compound & symmetry & theory & remark & result \\
\hline
FeRuRh$_{2}$ & I4/mmm, no. 139 & r²SCAN & - & V$_{zz}$(Rh) 1.21 ×10²¹ V/m²; η$_{Q}$(Rh) 0.64 \\
Sr3Au4 & Immm & r²SCAN & - & Fermi-level DOS including spin-orbit effects 0.44 per eV per atom \\
Pb$_{2}$CoPoO$_{6}$ & P-1, no. 2 & HSE & - & maximum absolute local magnetic moment on Co (atomic-sphere integration) 2.58 Bohr magnetons \\
C$_{18}$H$_{20}$N$_{2}$O$_{14}$S$_{2}$ & P-1, no. 2 & r2SCAN+rVV10 & - & distance between the nearest hydrogen and oxygen atoms 0.99 Å; distance between the nearest carbon and hydrogen atoms 1.08 Å; distance between the nearest hydrogen and nitrogen atoms 1.13 Å; distance between the nearest carbon and oxygen atoms 1.24 Å; shortest C–C distance 1.38 Å; distance between the nearest oxygen and sulfur atoms 1.46 Å \\
CaMnF$_{6}$ & C2/m, no. 12 & r2SCAN+U & - & magnetic moment per atom 0.00 μ_B/atom \\
PdCrTe$_{6}$ & P-1, no. 2 & r2SCAN+rVV10 & - & unsigned quadrupole coupling constant (QCC) of Cr 8.22 MHz; maximum chromium nuclear quadrupole resonance (NQR) frequency 4.35 MHz \\
CuPdSe$_{4}$ & P2/c, no. 13 & r²SCAN & - & imaginary part of the interband dielectric function at 3 eV 13; imaginary part of the interband dielectric function at 5 eV 4.8 \\
Fe2Sb3Se & Pm & r²SCAN & - & distance between the nearest iron and selenium atoms 2.44 Å; distance between the nearest iron and antimony atoms 2.54 Å \\
La$_{3}$Pt$_{2}$Ga$_{3}$ & P-62m, no. 189 & r²SCAN & - & ħω_p 3.74 eV; RMS Fermi velocity 4.37 ×10⁵ m/s; λ × ρ$_{0}$ 16.2 ×10⁻¹⁶ Ω m²; minimum plasma energy ħω_p 3.03 eV; maximum Drude plasma frequency 4.84 eV; ρ × λ (best axis) 9.57 ×10⁻¹⁶ Ω m² \\
La$_{2}$MgRuC & P4/mmm, no. 123 & r²SCAN & - & ⟨V$_{Bader}$⟩(La) 25.2 Å^3; ⟨V$_{Bader}$⟩(Mg) 23.6 Å^3; ⟨V$_{Bader}$⟩(Ru) 28.3 Å^3; ⟨V$_{Bader}$⟩(C) 13.1 Å^3 \\
Y6Bi2As3Te & C2/m & r2SCAN+rVV10 & - & C44 73.7 GPa; C55 41.2 GPa; C66 37.4 GPa; C15 16.5 GPa; C25 -10.1 GPa; C35 -7.9 GPa \\
Sr$_{2}$PtCuIn$_{4}$ & Amm2, no. 38 & r²SCAN & - & enthalpy of formation -0.59 eV/atom \\
Ca$_{6}$Ge$_{2}$O & P2$_{1}$/c, no. 14 & r²SCAN & - & electron effective mass m$_{n}$* (density of states) 0.67 m_0; effective density of states at the conduction band edge at room temperature 1.4e+19 per cm³; splitting between the lowest and second-lowest conduction bands 0.00 eV; hole eff. mass 2.6 m_0; density of states effective mass of holes 2.8 m_0; effective DOS N$_{v}$ (T = 300 K) 1.2e+20 per cm³ \\
Fe$_{5}$Ni$_{4}$ & I4/mmm, no. 139 & r²SCAN & metallic, and in good metals electrons carry most of the heat & electronic contribution to the thermal conductivity (WF law, PBEsol, 300 K) 240 W m-1 K-1; B/G ratio 3.16; P-wave velocity V$_{P}$ 5.69 km s⁻¹; transverse sound velocity 2.69 km s⁻¹; average sound velocity 3.02 km s⁻¹; Debye temperature 401 K; minimum lattice thermal conductivity 1.2 W m-1 K-1 \\
Rb$_{2}$LiVS$_{4}$ & Fddd, no. 70 & HSE & - & computed E$_{g}$ 2.58 eV \\
ordered Mg$_{0.75}$Zn$_{0.25}$Al$_{3}$ & P4/mmm, no. 123 & r²SCAN & - & enthalpy of formation 0.02 eV/atom \\
Y$_{3}$NiAg$_{2}$In$_{3}$ & P-62m, no. 189 & r²SCAN & - & avg. Bader charge (Y) 1.65 e; avg. Bader charge (Ni) -0.89 e; avg. Bader charge (Ag) -1.41 e; avg. Bader charge (In) -0.42 e \\
Ba$_{3}$ZrIr$_{2}$O$_{9}$ & P6$_{3}$/mmc, no. 194 & r²SCAN & - & color coordinate L* 58; a* coordinate in CIELAB color space -13; b* 22; C* 25 \\
TiNb4Rh5 & P4/mmm & r²SCAN & metallic, and in good metals electrons carry most of the heat & B/G ratio 2.82; P-wave velocity V$_{P}$ 5.82 km s⁻¹; transverse sound velocity 2.86 km s⁻¹; average sound velocity 3.21 km s⁻¹; Debye temperature 383 K; minimum lattice thermal conductivity 1.0 W m-1 K-1 \\
La$_{2}$RuAu & P4/mmm, no. 123 & r²SCAN & - & optical dielectric constant (real part, 633 nm) 3.6; optical dielectric constant (imaginary part, 633 nm) 23 \\
Y$_{4}$Mg$_{3}$Ir & P4/mmm, no. 123 & r²SCAN & - & ħω_p 3.45 eV; RMS Fermi velocity 3.86 ×10⁵ m/s; λ × ρ$_{0}$ 17.8 ×10⁻¹⁶ Ω m²; minimum plasma energy ħω_p 3.07 eV; maximum Drude plasma frequency 3.62 eV; ρ × λ (best axis) 16.9 ×10⁻¹⁶ Ω m² \\
Gd$_{2}$YMg$_{3}$AuGa$_{2}$ & Amm2, no. 38 & r²SCAN & - & volume per atom 22.8 Å³/atom \\
Cs$_{2}$NaNdI$_{6}$ & Fm-3m, no. 225 & r2SCAN+rVV10 & - & effective mass of electrons 1.30 m_0 \\
LaCe$_{2}$O$_{4}$Br & P2/m, no. 10 & r2SCAN+U & - & E above hull 48 meV per atom; ρ$_{calc}$ 5.96 g/cc \\